Simulation summary

| crystal | space group | functional | result |
|---|---|---|---|
| C₆H₈Cl₂N₂Pd | P2/c, monoclinic | r2SCAN+rVV10 shifted to the HSE06 gap | direct-transition absorption onset at α = 1 × 10⁴ cm⁻¹ 4.35 eV; theoretical onset energy in excess of the band gap E_g 1.35 eV; direct-transition absorption onset at α = 10 × 10⁴ cm⁻¹ 6.00 eV; direct contribution to the absorption coefficient at 589 nm 0.00 per μm; limiting efficiency of a 0.5-micrometre-thick solar cell based on the direct absorption spectrum 0.2 % |
| Sc₂MgRh₃ | P-3m1, trigonal | DFT-r2SCAN | Fermi-level density of states 0.30 per eV per atom |
| Ca₂Pd₂Au₃ | C2/m, monoclinic | DFT-r2SCAN | second-order elastic constant C11 118 GPa; second-order elastic constant C12 60.2 GPa; second-order elastic constant C13 65.2 GPa; second-order elastic constant C22 136 GPa; second-order elastic constant C23 89.5 GPa; second-order elastic constant C33 145 GPa |
| MgFeO₃ | Pnma, orthorhombic | DFT-HSE06 | theoretical bandgap E_g for a single spin orientation 2.57 eV |
| K3UTe4 | P2/c | r2SCAN+rVV10 | enthalpy of formation -1.1 eV per atom |
| InGa₂As₃ | Cc, monoclinic | DFT-r2SCAN | band gap E_g neglecting spin-orbit coupling (r2SCAN) 0.66 eV |
| PbMnPtO₆ | P-31c, trigonal | DFT-r2SCAN | effective mass of electrons 0.41 m₀ |
| TaCoP₂ | Pnma, orthorhombic | DFT-r2SCAN | ε_2 at 0.5 eV excluding the intraband (Drude) term 54; ε_2 at 0.75 eV excluding the intraband (Drude) term 34; ε_2 at 1 eV excluding the intraband (Drude) term 27; ε_2 at 1.25 eV excluding the intraband (Drude) term 19; ε_2 at 1.5 eV excluding the intraband (Drude) term 16; ε_2 at 2 eV excluding the intraband (Drude) term 16 |
| LiCu2MnCl6 | C2/c | r2SCAN+U | Fermi-level density of states 0.19 per eV per atom |
| Cs₃PuF₇ | Cm, monoclinic | DFT-HSE06 | theoretical electronic band gap 4.1 eV |
| Zr₄In₂N | I4₁/amd, tetragonal | DFT-r2SCAN | unscreened Drude plasma frequency ħω_p 1.91 eV; minimum unscreened plasma energy over polarizations 1.81 eV; lowest plasmon frequency 14.92 eV; α_s (opaque sample) 45 %; light transmittance τ_v of a 10 nm layer 20 %; width of the energy range where the principal components of Re ε differ in sign 0.00 eV |
| Sc₂CoPd | P4/mmm, tetragonal | DFT-r2SCAN | ε_2 at 3 eV excluding the intraband (Drude) term 10; ε_2 at 5 eV excluding the intraband (Drude) term 7.8 |